hydroxylated α-cristobalite SiO2(101) (single silanols, 4.9 OH/nm²), surface O atom (bonded to Si, and to Hf of the adsorbate; 0.4 Å below the adsorbate-free surface's top heavy atom) beside the adsorbed product of the step O-Hf(NEtMe)3* + O → O-HfO(NEtMe)2* + NEtMe (earlier: Hf(NEtMe)4 binds at O-H and loses NEtMe as HNEtMe), adsorption density 0.61 nm⁻² by PBEsol ΔSCF on r²SCAN+rVV10 geometries (remark: its lab check passed, but had no case like this; the product may have lower forms) → O 1s binding energy (referenced to the vacuum level of the adsorbate-free surface, calibrated to one measured line) 536.65 eV, ΔBE(O 1s) vs. the substrate peak -1.29 eV
elementary step Mo(N(CH3)2)4(ads) → Mo(N(CH3)2)3(ads) + N(CH3)2(ads) on an Mo(321) surface precovered by 10.8 O per nm², surface cell area 1.67 nm² by RPBE//rev-vdW-DF2 (remark: the barrier may be far too high, as the path may not begin at the reactant's lowest pose; the layer rearranges into a higher form than its reference, and a lower one may exist) → apparent activation barrier, referenced to the gas-phase reactant 0.84 eV
As2Se3 glass, one Ar atom by transition-state theory on r²SCAN on r²SCAN+rVV10 geometries (remark: not checked against measurements; a learned potential made the glass; uncertain by an order of magnitude or more; a real film may be far more permeable; in some cells one of the path's saddles is unconfirmed, so the barrier may be too low, or a lower path may be missing, or the top is approximate, as no saddle converged) → common logarithm of the infinite-dilution permeability in mol m⁻¹ s⁻¹ Pa⁻¹ at T = 25 °C (median of 5 supercells) -34.9, common logarithm of the infinite-dilution permeability in mol m⁻¹ s⁻¹ Pa⁻¹ at T = 200 °C (median of 5 supercells) -27.1, common logarithm of the infinite-dilution permeability in mol m⁻¹ s⁻¹ Pa⁻¹ at T = 400 °C (median of 5 supercells) -23.2
S at the Σ7 (0001) twist grain boundary in hcp Ru, one solute atom per 1.33 nm² by DFT-r2SCAN (remark: not checked against measurements) → surface segregation energy from a substitutional site in bulk Ru, solute left at its as-cleaved site (negative if bound) -3.13 eV